According to transition-state theory on optB88-vdW//r2SCAN+rVV10 (no better than guessing on published processes), the initial uptake of trichloro(cyclopentadienyl)hafnium after the inhibitor (dimethylamino)trimethylsilane (100 Pa; a full layer wherever it stays) on Cu(111) (clean) vs. a-SiO2 (4.1 OH nm⁻²) (precursor supplied at 10 Pa) (remark: r2SCAN+rVV10 missed its lab check on sticking probabilities; first steps on ideal surfaces, not a film's selectivity; one patch of a glass that a learned potential made; the limits are for a further step that takes 1 s or no time; the slab has a lower form; this approach missed its lab check on selectivity; uptake on SiO2 may be too high) has a lower limit of log10 of the uptake rate on Cu(111) over that on SiO2 (150 °C) of 11.7, a lower limit of log10 of the uptake rate on Cu(111) over that on SiO2 (250 °C) of 7.3, a upper limit of log10 of the uptake rate on Cu(111) over that on SiO2 (150 °C) of 20.6 and a upper limit of log10 of the uptake rate on Cu(111) over that on SiO2 (250 °C) of 17.7.